Compound & System & Functional & Remark & Result \\
\hline
bare W(110) slab & reaction Mo(NtBu)2(NMe2)2 → Mo(NtBu)(NMe2)2* + NtBu* (Mo(NtBu)2(NMe2)2 = bis(tert-butylimido)bis(dimethylamido)molybdenum) at a full inhibitor layer of (dimethylamino)trimethylsilane (bound by SiMe3(NMe2) → SiC5H14N* + ½ H2; 2.0 per nm²), surface cell area 1.48 nm², p = 10 Pa & transition-state theory on r2SCAN+rVV10 & not checked against measurements; from a constrained structure, not a true saddle; its electronic state is in doubt; the final products' energy is unknown; the inhibitors move aside, over an unknown barrier; with estimated vibrations & lg(r_net / s⁻¹) per site, competing pathways excluded, T = 150 °C -63.6; lg(r_net / s⁻¹) per site, competing pathways excluded, T = 250 °C -52.7; lg(r_net / s⁻¹) per site, competing pathways excluded, T = 350 °C -45.3 \\
gaseous WO2(NH2)2 & name: diamidodioxotungsten & B2GP-PLYP-D3(BJ)//ωB97X-D3(BJ) & not checked against measurements; spin-contaminated & VIE 9.92 eV \\
amorphous In-Ga-Zn-O (In:Ga:Zn = 3:2:1) & O atom (bonded to 3 In and 1 Zn at 1.91 to 2.33 Å), quenched sample no. 2, free of defects & LAK on r2SCAN geometries & such values missed their lab check; a learned potential made the glass & C_Q (e²qQ/h) of ¹⁷O -1.88 MHz \\
gas-phase dissociative ionization e⁻ + SiMe3(StBu) → SiMe2(StBu)⁺ + CH3 + 2 e⁻ & - & PBE0-D3(BJ)//ωB97X-D3(BJ) & not checked against measurements & thermodynamic threshold energy at 0 K 9.52 eV \\